When the reaction Ru(tmm)(CO)3 → Ru(tmm)(CO)2* + CO (Ru(tmm)(CO)3 = tricarbonyl(trimethylenemethane)ruthenium) at a full inhibitor layer of butylphosphonic acid (bound by BuPO3H2 + OH* → PC4H10O3* + H2O; 0.7 per nm²) on methylated amorphous SiO2 (a model of SiOCH), with 2.8 Si-CH3 and 1.4 OH per nm² (1.45 nm² cell) is calculated with optB88-vdW//r2SCAN+rVV10 (remark: not checked against measurements; one patch of a glass that a learned potential made; the slab may have a lower form), the saddle-point energy relative to the isolated reactants is 1.01 eV, the energy barrier with respect to the adsorbed state is 1.79 eV, the change in transition-state energy due to the inhibitor (inhibited − uninhibited, most favorable site on each) is 0.06 eV, the energy of the adsorbed products relative to the separated reactants is 0.95 eV and the net reaction energy with reactants and products at infinite separation is 1.18 eV.